GaScSb2SeTe5 (Pm) by PBE → volume per atom 34 Å3/atom